DFT results

At the r²SCAN level, AgS2 [P2/c] shows a wavelength of the reflectance dip of 520 nm and a reflectance R(λ_dip) of 10 %.
According to r²SCAN, ScCuB4 [Pbam] has a maximum ρλ over the transport axes of 33.7 ×10⁻¹⁶ Ω m².
According to r²SCAN, LiGaH3 [P21/c] has a theoretical energy gap of 3.5 eV.
According to r²SCAN, VMo2Cr [Fm-3m] has an interband imaginary permittivity ε″ at 3 eV of 25 and an interband imaginary permittivity ε″ at 5 eV of 15.